DFT results

Q: What does harmonic transition-state theory on r2SCAN+rVV10//rev-vdW-DF2 give for the reaction HCOOH* → HCO* + OH* on Rh(211) precovered with 1.7 (EtCp) per nm² (1.78 nm² cell) (remark: the same calculation in rev-vdW-DF2 missed its lab check on clean surfaces' barriers; the slab's lower magnetic state isn't used)?
A: The log10 of the forward rate constant in s⁻¹ (200 °C) is 6.5, the log10 of the forward rate constant in s⁻¹ (300 °C) is 7.5, the log10 of the forward rate constant in s⁻¹ (400 °C) is 8.2 and the log10 of the backward rate constant in s⁻¹ (300 °C, per site at unit coverages) is 1.3.

Q: What does r2SCAN on r2SCAN+rVV10 geometries give for an O atom (bonded to 2 H, and to Ga of the surface) of intact adsorbed H2O on GaAs(110) (clean surface) (coverage 0.74 per nm²)?
A: The Bader charge of O (ground state) is -1.25 e, the Bader charge of O (with the core hole, counting its charge) is -1.01 e and the adsorbate's gain of Bader electrons with the core hole (which overstates the charge transfer) is 0.36.

Q: What does r2SCAN with semicore states give for an In atom (bonded to 5 O at 2.09 to 2.24 Å) in amorphous In-Ga-Zn oxide (In:Ga:Zn = 2:3:1) (defect-free, quenched sample 8) (remark: such values missed their lab check, which had only other elements; a learned potential made the glass)?
A: The quadrupole coupling C_Q of ¹¹⁵In is 196 MHz.

Q: What does r2SCAN+rVV10//rev-vdW-DF2 give for the sublimation Al2(C7H17N2O)2(Me)4(s) → Al2(C7H17N2O)2(Me)4(g) (C7H17N2O has SMILES CN(C)CC([O-])CN(C)C) (molecular crystal, space group P-1, 1 formula unit per primitive cell, hypothetical packing copied from the In analogue, an ordered model of a disordered crystal) (remark: the same calculation in rev-vdW-DF2 missed its lab check on differences between like compounds)?
A: The sublimation enthalpy at 298 K is 135.7 kJ/mol.

Q: What does HSE06 on r2SCAN geometries give for a Ga atom (bonded to 4 O; 3.99 Å from the defect) at an O vacancy with one H 2.8 Å away (charge -1; as H on metal; the missing O was bonded to 2 Ga and 2 Zn; the metals nearest to the vacant site are Ga at 1.5 Å, Ga at 1.6 Å, Zn at 2.5 Å, Zn at 2.8 Å and Ga at 3.6 Å) in low-density non-crystalline InGaZnO₄ (mass density 5.24 g/cm³) (remark: such values missed their lab check; a learned potential made the glass; metals trap two of the electrons, and in HSE06 such forms are almost never as stable as charge +1)?
A: The quadrupole coupling C_Q of ⁷¹Ga is 20.8 MHz.

Task: estimate the HSE06 result for a germanium vacancy (V_Ge) near the interface of SiO₂ with (110)-oriented Si₀.₇₅Ge₀.₂₅ biaxially strained to match silicon (2.8 Å into the Si0.75Ge0.25 from interface 1, at a site bonded to 4 Si, Fermi level at the VBM of Si0.75Ge0.25, against Ge) (remark: one site in one model; a nearby site is lower; a lower state of another sort isn't counted; not checked against measurements).
Answer: formation energy (charge +1) 4.48 eV and formation energy (charge -2) 5.30 eV

Task: estimate the r2SCAN result for polar orthorhombic (Pca21) Hf0.5Zr0.5O2 with Sc on 9.38% of the cation sites and V on 9.38% of the cation sites (stress-free, one quasi-random Hf13Zr13Sc3V3O64 cell, single domain, axis 1 the long one and 3 along the polarization as counted from fluorite) (remark: not checked against measurements).
Answer: elastic constant C44 74 GPa, elastic constant C55 39 GPa and elastic constant C66 56 GPa

Q: What does DD-r2SCAN give for Ge_Zn in ZnTe (in its lowest form at each charge) (remark: not checked against measurements)?
A: The relaxation volume (charge +2, Fermi level at the valence band top) is 14.8 Å³, the relaxation volume (charge +2, Fermi level at the conduction band bottom) is 48.6 Å³, the slope of the formation energy with tensile biaxial strain in the (001) plane (charge +2, Fermi level at the valence band top) is -43 meV/% and the slope of the formation energy with tensile strain under uniaxial stress along [110] (charge +2, Fermi level at the valence band top) is -21 meV/%.

Q: What does HSE06 ΔSCF on r2SCAN+rVV10 geometries give for a Mg atom (in C5H5Mg; bonded to 2 C, and to 3 N and Si of the surface) of reacted MgCp2 (split into C5H5Mg (on N and Si) and C5H5 (on Si)) on clean (0001) surface of β-Si₃N₄ (coverage 0.67 per nm²) (remark: its lab check passed, but had no case like this; the surface is metastable, as it has a lower form; its calibration, in a metal, may not carry over; other products may be lower)?
A: The core-level Mg 2p3/2 binding energy (from the vacuum level of the adsorbate-free surface, calibrated to one measured line) is 56.23 eV.

Q: What does r2SCAN on r2SCAN+rVV10 geometries give for a free-standing (001) film of 6 cation layers cut from monoclinic (P21/c) Hf0.5Zr0.5O2 (Hf and Zr in alternate planes, 2×1 cell, bare, doped with 2 N for O and 1 O vacancy per 53 Å² cell, dopants in the outermost cation layer at the face with the lower vacuum level before doping) (remark: the same calculation in r2SCAN+rVV10 missed its lab check; the doped film is only metastable with the dopants in the middle)?
A: The segregation energy from the film's middle (negative if favorable) is -0.632 eV per N.

Task: estimate the r2SCAN result for an O atom (bonded to 1 Ga and 2 Zn; 3.97 Å from the defect) at interstitial H (charge +1; as a hydroxyl; nearest metals Zn at 2.4 Å, Zn at 2.5 Å, Zn at 2.5 Å, Ga at 3.0 Å and Zn at 3.0 Å) in amorphous Ga-Zn oxide (Ga:Zn = 1:1) (remark: not checked against measurements; a learned potential made the glass; without the cell's charged background, about 0.2 eV higher per unit of positive charge; with the core hole its sign may differ).
Answer: initial-state O 1s binding-energy shift (relative to its element's mean in the defect-free film) -0.33 eV and initial-state O 1s binding-energy shift (relative to the same atom without the defect) 0.07 eV

Q: What does r2SCAN+rVV10 give for a C atom (bonded to 4 C; one of 2 alike) of intact adsorbed 2,2,6,6-tetramethyl-3,5-heptanedione (enol) on a-Al₂O₃ (7.2 OH/nm²) (coverage 0.45 per nm²) (remark: one small patch, and a learned potential made the glass; the surface is metastable, as it has a lower form)?
A: The shortest bond length C-C is 1.52 Å, the longest bond length C-C is 1.54 Å and the height above the adsorbate-free surface's top heavy atom is 1.9 Å.

Q: What does HSE06 ΔSCF on r2SCAN+rVV10 geometries give for an N atom (bonded to 2 H and C, and to Hf of the surface; donating an H bond to O) of intact adsorbed aniline on hydroxylated (1̄11) facet of m-HfO₂ bearing 2.3 terminal and 2.3 bridging OH groups plus 2.3 adsorbed H₂O per nm² (coverage 0.76 per nm²) (remark: not checked against measurements)?
A: The core-level N 1s binding-energy shift (relative to N bonded to 2 H and C in gaseous aniline) is -0.20 eV.

Task: estimate the RPBE//rev-vdW-DF2 result for CH₃CH₂CH₂ on Al/Ru-terminated RuAl(110) (remark: the same calculation in rev-vdW-DF2 missed its lab check).
Answer: formation energy (against CH4(g) and H2(g)) 2.45 eV

Q: What does r2SCAN+rVV10 give for the reaction PH2C(CH3)3(g) → PHC(CH3)3* + H* (dissociative adsorption) at facing atoms of two dimer rows (bare Si and bare Si) on clean Si(001)-2×1 (2.36 nm² cell) (remark: not checked against measurements)?
A: The adsorption energy before reaction (negative if bound) is -1.82 eV.

Task: estimate the rev-vdW-DF2 result for the reaction Si3H8* → SiH3SiH2* + SiH3* on Ni/Si-terminated NiSi(111) precovered with 2.6 PF3 per nm² (1.16 nm² cell) (remark: the layer rearranges into a higher form than its reference, and a lower one may exist; a lower path, on which other bonds change too, may exist).
Answer: Si-Si distance in the transition state (breaking bond) 2.73 Å, magnitude of the transition state's imaginary frequency (rigid slab) 61 cm-1, net Bader charge on the adsorbate in the transition state 0.01 e and zero-point correction to the forward barrier -0.09 eV